crystal & space group & case & theory & remark & result \\
\hline
HfVO$_{4}$(010) slab & #7 & t$_{film}$ = 4.9 Å & PBE & - & electron affinity 5.0 eV \\
RuNiSi$_{4}$ & #123 & - & SevenNet-l3i5 (machine-learned potential) & doubtful: it relaxed to a cell whose proportions differ from the given one's by over 8% & bulk modulus 162 GPa \\
GaAl$_{2}$AsSb$_{2}$ & #156 & - & PET-OMat-S (machine-learned potential) & - & elastic constant C44 28.03 GPa \\
Ca$_{2}$GeSn$_{3}$O$_{6}$ & #8 & - & PBEsol & - & density 4.825 g/cm³; mean distance to the nearest neighbour 2.110 Å; lattice constant a 10.65 Å; lattice constant b 5.411 Å; lattice constant c 7.426 Å; β of the conventional cell 103.4 ° \\
In4TeSe2S & P3m1 & - & HSE06 & - & computed widest gap near the Fermi level 1.047 eV; computed gap between filled and empty levels 1.047 eV \\
CdZnO$_{2}$ & #65 & - & LDA & - & computed band gap 0.0 eV \\
SnSi$_{3}$GeC$_{5}$ & #20 & - & PBE & - & energy of mixing from SnSi4C5 and SnGe4C5 in the I-4m2 structure 4.520 meV/atom \\
ZrMo$_{2}$ & #141 & at a (001) biaxial strain of -0.8% & rev-vdW-DF2 & - & density of states within about 0.4 eV of the Fermi level 0.625 states/eV per atom \\